{"formula": "trigonal TaWMo intermetallic", "sg": "#156", "case": "(11-20) surface, film thickness 11.3 Å", "xc": "PBEsol", "remark": "doubtful: it includes the strain energy of another functional's geometry", "surface energy [J/m2]": 3.22}
{"formula": "Co3Pd", "sg": "Imm2", "case": "(100) surface, 6.4 Å film", "xc": "PBEsol", "surface energy [J/m2]": 2.52}
{"formula": "Heusler TiCo2Sn(110) surface", "case": "film thickness 4.2 Å", "xc": "r²SCAN", "remark": "doubtful: it includes the strain energy of another functional's geometry", "surface energy [J/m2]": 1.91}
{"formula": "tetragonal ordered In0.2Ga0.4Al0.4As(100) surface", "sg": "#119", "case": "film thickness 4.1 Å", "xc": "revPBE+D3(BJ)", "remark": "doubtful: it includes the strain energy of another functional's geometry", "surface energy [J/m2]": 0.82}
{"formula": "orthorhombic ordered Sc0.6In0.4N(010) surface", "sg": "#71", "case": "film thickness 9.1 Å", "xc": "RPBE", "remark": "doubtful: it includes the strain energy of another functional's geometry", "surface energy [J/m2]": 0.63}
{"formula": "cubic silver selenide AgSe(110) surface", "sg": "#216", "case": "film thickness 19.0 Å", "xc": "PW91", "remark": "doubtful: it includes the strain energy of another functional's geometry", "surface energy [J/m2]": 0.25}
{"formula": "rhombohedral RuCoAl4 intermetallic", "sg": "#166", "case": "(11-20) surface, film thickness 4.0 Å", "xc": "MS2", "remark": "doubtful: it includes the strain energy of another functional's geometry", "surface energy [J/m2]": 1.68}
{"formula": "PtNiGeSi", "sg": "Pmn21", "case": "(100) surface, 3.5 Å film", "xc": "PBEsol", "surface energy [J/m2]": 1.41}
{"formula": "C16 Zr2Rh(101) surface", "case": "film thickness 6.3 Å", "xc": "PBEsol", "surface energy [J/m2]": 1.96}
{"formula": "orthorhombic Ta2WCN2(010) surface", "sg": "#38", "case": "film thickness 4.4 Å", "xc": "r²SCAN", "surface energy [J/m2]": 3.60}
{"formula": "beta-GaN(110) surface", "case": "film thickness 8.0 Å", "xc": "PBE", "surface energy [J/m2]": 1.72}
{"formula": "α-cristobalite SiO2(001) surface", "case": "film thickness 8.8 Å", "xc": "PBE+D3(BJ)", "remark": "doubtful: it includes the strain energy of another functional's geometry", "surface energy [J/m2]": 2.06, "observed": "SiO2 (amorphous, fused silica): mean surface energy = 0.3 J/m² (approximate, solid-vapour)"}
{"formula": "monoclinic Ti5C2N3(100) surface", "sg": "#12", "case": "film thickness 8.7 Å", "xc": "PET-MAD-S 1.6 (machine-learned potential)", "surface energy [J/m2]": 4.37}
{"formula": "L10 NiFe(101) surface", "sg": "#123", "case": "film thickness 6.2 Å", "xc": "MACE-MPA-0 (machine-learned potential)", "surface energy [J/m2]": 2.13}
{"formula": "HfZrN2", "sg": "P4/mmm", "case": "(110) surface, 6.8 Å film", "xc": "PBEsol", "surface energy [J/m2]": 1.63}
{"formula": "orthorhombic ordered Hf0.8Zr0.2N(010) surface", "sg": "#71", "case": "film thickness 6.8 Å", "xc": "r²SCAN", "remark": "doubtful: it includes the strain energy of another functional's geometry", "surface energy [J/m2]": 1.67}